* MgZnO2 in space group Pmc2₁ with 1.56% Cl substitution on the O sublattice, 6.6×10²⁰ cm⁻³, ordered alloy, periodic array of neutral dopants, site beside 2 Mg and 2 Zn, at the undoped r2SCAN lattice, site symmetry m, no spin-orbit coupling: LAK on r2SCAN geometries (remark: the same calculation in HSE06 missed its lab check; another form is close in energy, and other methods may prefer it) optical effective mass along a (undoped host with as many electrons in rigid bands) 0.432 m_e, optical effective mass along b (undoped host with as many electrons in rigid bands) 0.449 m_e, optical effective mass along c (undoped host with as many electrons in rigid bands) 0.442 m_e
* MgZnO2:Sb (space group Pmc2₁) with Sb substituting 6.25% of Zn, [Sb_Zn] = 1.3×10²¹ cm⁻³, ordered alloy, periodic array of neutral dopants, at the undoped r2SCAN lattice, site symmetry m, no spin-orbit coupling: HSE06 on r2SCAN geometries (remark: this method missed its lab check; another form is close in energy, and other methods may prefer it) optical effective mass along a (undoped host with as many electrons in rigid bands) 0.480 m_e, optical effective mass along b (undoped host with as many electrons in rigid bands) 0.496 m_e, optical effective mass along c (undoped host with as many electrons in rigid bands) 0.488 m_e
* MgZnO2 (Pmc21) with Ce on 6.25% of the Zn sites (1.3×10²¹ cm⁻³), ordered alloy, periodic array of neutral dopants, at the undoped r2SCAN lattice, no spin-orbit coupling: r2SCAN (remark: the same calculation in HSE06 missed its lab check; dopant states pin the Fermi level, so the carrier count is an estimate) optical effective mass along a (undoped host with as many electrons in rigid bands) 0.479 m_e, optical effective mass along b (undoped host with as many electrons in rigid bands) 0.498 m_e, optical effective mass along c (undoped host with as many electrons in rigid bands) 0.488 m_e